DFT results

formula & symmetry & theory & bulk modulus [GPa] \\
\hline
ordered Al0.25In0.5Ga0.25As0.5Sb0.5 & Pmm2 & GGA-PBEsol & 54 \\
YSc2Al2N5 & C2/m & PET-OMat-S (machine-learned potential) & 188 \\
WN2 (tungsten dinitride) & P-6m2 & GGA-PBE & 352 \\
WMo3S8 & P-6m2 & SevenNet-0+D3(BJ) (machine-learned potential) & 74 \\
ordered HgS0.5Se0.5 & P63mc & PET-MAD-S 1.6 (machine-learned potential) & 50 \\
ordered TiTa0.5Nb0.5Si4 & C222 & PET-OMat-S (machine-learned potential) & 159 \\
GaInO3 & R3c & MACE-MPA-0 (machine-learned potential) & 162 \\
ordered TiNiSn0.5Si0.5 & Pmn21 & PET-OMat-S (machine-learned potential) & 138 \\